4H-silicon carbide, B_C–V_Si center, hexagonal-site C plus hexagonal-site Si, spin moment 0 μB at q = +1, 1 μB at q = 0 / r²SCAN + one-dimensional multiphonon theory with HSE06 coupling (remark: one charge is never the lowest (negative U); the same atoms are lower as another defect; the spin is unsure; it has rearranged away from the named sites; the carrier changes its orbital on the way; other routes probably dominate; such values missed their lab check badly, and real capture can be far faster) / direct multiphonon capture cross-section at 300 K (hole capture at charge 0): 1.2e-21 cm²